Formula & Space group & Functional & Result \\
\hline
Al6Ge5 & R-3c & Boltzmann equation in the hybrid HSE06 & coherence (tunnelling) conductivity normalised to total κ$_{L}$ at 300 K (HSE06 + BTE) 4.33 %; κ$_{L}$,max/κ$_{L}$,min (HSE06, 300 K) 1.16; smallest principal value of the lattice thermal conductivity tensor at 300 K (HSE06) 6.07 W/(m K); average frequency-normalised phonon broadening at 300 K at the HSE06 level 2.0 %; average κ$_{L}$ at 300 K (HSE06, BTE) 6.39 W/(m K) \\
NaTlS$_{3}$(010) & Cm, #8 & r2SCAN+rVV10 & γ$_{surf}$ 0.40 J m-2 \\